Calculated properties

triclinic Ag2AlBTeSe3 in P1 by DFT-PBEsol → polycrystalline shear wave velocity 1.898 km/s, Debye temperature (elastic) 225.0 K
Hf3Ti3Mo2Ga4 in C2/m by SevenNet-0 (machine-learned potential) → polycrystalline shear wave velocity 1.382 km/s, Debye temperature (elastic) 181.0 K
monoclinic GaAlP2 in P2/m by DFT-r2SCAN → polycrystalline shear wave velocity 4.066 km/s, Debye temperature (elastic) 488.3 K
K2Au2ICl3 in Cm by DFT-PBEsol → polycrystalline shear wave velocity 0.725 km/s, Debye temperature (elastic) 73.01 K